Computed values

When massicot (lead monoxide) (3 GPa) is calculated with rev-vdW-DF2, the electron effective mass is 0.26 m_e. When hexagonal CsGeSb (#186) is calculated with r2SCAN meta-GGA, the electron effective mass is 0.25 m_e.